| formula | system | theory | remark | initial-state Ga 1s core-level shift (CLS) from the mean Ga binding energy in the defect-free film [eV] | initial-state ΔBE(Ga 1s) vs. the same atom without the defect [eV] |
|---|---|---|---|---|---|
| reduced-density amorphous InGaZnO4 (ρ = 5.53 g cm⁻³) | Ga atom (with a share of the trapped electrons; neighbours O at 1.88, 1.91 and 1.93 Å; nearest metal In at 2.62 Å; 3.0 Å from the defect) at interstitial H (charge -1; as a hydroxyl; nearest metals Ga at 2.6 Å, Ga at 2.7 Å, Zn at 2.8 Å, In at 2.9 Å and In at 3.0 Å) | r2SCAN meta-GGA | not checked against measurements; a learned potential made the glass; metals trap two of the electrons, and in HSE06 such forms are almost never as stable as charge +1; includes a lasting rearrangement of the glass; without the cell's charged background, about 0.2 eV higher per unit of positive charge; with the core hole its sign may differ | 0.14 | 0.49 |